First-principles data

- a-InGaZnO4 (low density, 5.53 g/cc), O atom (bonded to 2 In and 1 Zn; to 2 In, 1 Ga and 1 Zn without the defect; 1.74 Å from the defect) at interstitial H (charge -1; as a hydroxyl; nearest metals In at 2.5 Å, Ga at 2.6 Å, In at 2.8 Å, In at 2.8 Å and Zn at 2.9 Å): HSE06 on r²SCAN geometries (remark: such values missed their lab check; a learned potential made the glass; it may ionize in a larger cell; metals trap two of the electrons, and in HSE06 such forms are almost never as stable as charge +1) ¹⁷O NMR quadrupolar coupling parameter C_Q 3.50 MHz